With TM, we obtain for hexagonal Zr6GeBi2 [P-62c, no. 190] (remark: doubtful: it includes the strain energy of another functional's geometry) a total energy with respect to the P-62m configuration with 50% unlike-atom pairs of 123.5 meV/atom.
With mBEEF, we obtain for Mg6MnAs2 [P-62c] (remark: not the ground state; doubtful: it includes the strain energy of another functional's geometry) a total energy with respect to the P-62m configuration with 50% unlike-atom pairs of 41.10 meV/atom.